First-principles data

baddeleyite (ZrO2), point defect Bi_Zr, charge -1, atom: Zr with 7 O at 2.00 to 2.27 Å, 4.0 Å from the defect | r2SCAN meta-GGA | Bader charge of Zr (ground state) 2.64 e | change in the Bader charge of Zr (from the perfect crystal) -0.02 e